At the TASK level, LiScAs2O7 in C2 shows a calculated largest energy gap near the Fermi level of 5.724 eV and a calculated highest occupied to lowest unoccupied eigenvalue gap of 5.724 eV.
According to DD-RSH-CAM, a neutral O interstitial in SrScPO in Pmc21 (32-atom cell) has a calculated largest energy gap near the Fermi level of 2.801 eV and a calculated highest occupied to lowest unoccupied eigenvalue gap of 2.801 eV.
According to r2SCAN+rVV10, a substitutional Fe impurity at the Si site in cubic CaSiO3 perovskite (1/8 substitution) has a calculated largest energy gap near the Fermi level of 2.272 eV.
At the r2SCANh level, a neutral In vacancy defect (site 2 of 2) in In2YRbI6 in R3, no. 146 (supercell size: 30 atoms) shows a calculated largest energy gap near the Fermi level of 2.186 eV, a calculated highest occupied to lowest unoccupied eigenvalue gap of 0.785 eV, a total spin magnetic moment of the cell of 1 Bohr magnetons and a max. atomic spin moment m_s of 0.333 Bohr magnetons.
According to DD-RSH-CAM, a neutral Br vacancy defect (site 3 of 3) in ordered K0.4Li0.6Br in C2/m, no. 12 (supercell size: 30 atoms) (remark: doubtful: the cell's symmetry or starting geometry may have kept it from a lower structure) has a calculated largest energy gap near the Fermi level of 5.103 eV, a calculated highest occupied to lowest unoccupied eigenvalue gap of 1.514 eV, a total spin magnetic moment of the cell of 1 Bohr magnetons and a max. atomic spin moment m_s of 0.009 Bohr magnetons.
According to HSE06+D3(BJ), a neutral C vacancy defect (site 4 of 5) in MgC5P2H16O9Cl2 in P-1, no. 2 (supercell size: 70 atoms) has a calculated largest energy gap near the Fermi level of 6.295 eV and a calculated highest occupied to lowest unoccupied eigenvalue gap of 6.295 eV.
According to DFT-HSE06, SrTeO4 in I41/a, no. 88 has a calculated largest energy gap near the Fermi level of 4.429 eV and a calculated highest occupied to lowest unoccupied eigenvalue gap of 4.429 eV.
At the DFT (LDA) level, a substitutional B impurity at the Cu site in 2H-AlCuO2 (1/8 substitution) shows a calculated largest energy gap near the Fermi level of 0.986 eV and a calculated highest occupied to lowest unoccupied eigenvalue gap of 0.986 eV.